{"formula": "Fe4Co(110) surface", "sg": "No. 87", "case": "13.5 Å thick", "xc": "r2SCAN", "net spin moment [Bohr magnetons per atom]": 2.61}
{"formula": "SnPb2SiGe4", "sg": "I-4", "xc": "PBEsol", "DOS near EF (about ±0.4 eV) [states/eV per atom]": 0.118, "mixing enthalpy with respect to I-42m SnSi3Ge4 and I-42m SnPb3Ge4 [meV/atom]": 12.07}
{"formula": "Li2AuCd", "sg": "No. 225", "case": "Ag substituting for Cd, on 1 of 8 sublattice sites", "xc": "AM05", "DOS near EF (about ±0.4 eV) [states/eV per atom]": 0.286}
{"formula": "CdMgZn2O4", "sg": "No. 38", "xc": "MACE-MPA-0+D3(BJ) (machine-learned potential)", "modulus of rigidity (Hill average) [GPa]": 23.69, "Young's modulus E in the Hill approximation [GPa]": 65.95, "highest Γ-point phonon frequency of the simulation cell [1/cm]": 565.0, "mixing enthalpy with respect to Amm2 CdZn3O4 and Amm2 CdMg3O4 [meV/atom]": -1.573, "Poisson's ratio νH in the Hill approximation": 0.392, "speed of sound (longitudinal, polycrystalline) [km/s]": 5.156}
{"formula": "Li4Cl3F", "sg": "Pm-3m", "xc": "r²SCAN+D3(BJ)-ATM", "theoretical VBM–CBM gap [eV]": 6.62}
{"formula": "NaInO2", "sg": "R-3m", "case": "(10-10) surface, 4.7 Å film", "xc": "PBE", "average distance from each atom to its closest neighbor [Å]": 2.130, "extent of the slab's atomic coordinates along the surface normal [Å]": 4.734, "shortest interatomic distance [Å]": 2.031}
{"formula": "cubic BaMoO3", "xc": "r2SCAN", "DOS near EF (about ±0.4 eV) [states/eV per atom]": 0.410}
{"formula": "SnGeBi4Se8", "sg": "No. 8", "case": "nanosheet, 1 monolayer", "xc": "LDA", "remark": "doubtful", "workfunction [eV]": 5.82}
{"formula": "rock-salt SrO(001) surface", "case": "10.4 Å thick", "xc": "LAK", "electron affinity (EA) [eV]": 1.15, "expt.": "SrO (Fm-3m): electron affinity 1 eV"}
{"formula": "Hf3Se5Te", "sg": "R3", "xc": "LDA", "remark": "doubtful: it includes the strain energy of another functional's geometry", "ΔEf [eV per atom]": -1.27}
{"formula": "c-BP(110) surface", "case": "16.0 Å thick", "xc": "r²SCAN+D3(BJ)", "electron affinity (EA) [eV]": 5.06}
{"formula": "Ta2Mo2AsP3(010) surface", "sg": "No. 8", "case": "5.0 Å thick", "xc": "r²SCAN+SOC", "remark": "doubtful: it includes the strain energy of another functional's geometry", "surface energy [J m⁻²]": 2.59}
{"formula": "SmO", "sg": "No. 225", "case": "La substituting for Sm, with 25% lanthanum", "xc": "LDA", "remark": "doubtful", "DOS near EF (about ±0.4 eV) [states/eV per atom]": 1.613, "spin polarization P close to the Fermi level [%]": 89.21}
{"formula": "Ta2VSi3C6", "sg": "No. 156", "case": "N substituting for C (next to 3 Si and 1 V), with 4.17% nitrogen", "xc": "PBE", "remark": "doubtful", "M_tot per cell [Bohr magnetons]": 1.181}
{"formula": "PtAu(10-10) surface", "sg": "No. 166", "case": "5.7 Å thick", "xc": "PBE", "remark": "doubtful: it includes the strain energy of another functional's geometry", "surface energy [J m⁻²]": 1.24}
{"formula": "ZrBr3", "sg": "P63/mcm", "case": "neutral Zr vacancy, 24-atom cell", "xc": "PBE+D3(BJ)", "mean radial shift ⟨Δr⟩ of the defect's first neighbours (negative if inward) [Å]": 0.011, "greatest distance moved by any host atom [Å]": 0.412}
{"formula": "Cd2ZnTe3(100) surface", "sg": "No. 44", "case": "8.9 Å thick", "xc": "PBEsol", "VBM depth below vacuum [eV]": 5.25}
{"formula": "PtPdGeSi(010) surface", "sg": "No. 11", "case": "7.2 Å thick", "xc": "r2SCAN", "remark": "doubtful: it includes the strain energy of another functional's geometry", "surface energy [J m⁻²]": 1.35}
{"formula": "MoAl5", "sg": "No. 167", "case": "neutral missing Mo atom, 48-atom simulation cell", "xc": "r²SCAN+rVV10", "DOS near EF (about ±0.4 eV) [states/eV per atom]": 0.257}
{"formula": "SrPbTi2O6", "sg": "Fm-3m", "xc": "MACE-MPA-0 (machine-learned potential)", "remark": "doubtful: the cell and its end members may not have kept one structure", "mixing enthalpy with respect to Pm-3m SrTiO3 and Pm-3m PbTiO3 [meV/atom]": -11.32}
{"formula": "SrLa2O4", "sg": "No. 63", "xc": "BLYP", "ΔEf [eV per atom]": -3.50}
{"formula": "SiAs", "case": "sheet", "xc": "PBEsol", "electron affinity (EA) [eV]": 3.88}
{"formula": "cubic HgTe(110) surface", "sg": "No. 216", "case": "4.7 Å thick", "xc": "PBE", "surface energy [J m⁻²]": 0.08}
{"formula": "SnSiO4", "sg": "No. 113", "xc": "PBE", "average volume per atom [Å^3/atom]": 10.2}